{"compound": "Sr-Li-Ga compound SrLi2Ga", "space_group": "R-3m, #166", "method": "PBE", "volume [A^3/atom]": 24.5}
{"compound": "ordered Cs0.5Li1.5S", "space_group": "P-3m1, #164", "system": "(0001) biaxial strain, ε = -2%", "method": "r2SCAN", "remark": "doubtful", "c-axis lattice parameter [Å]": 6.598}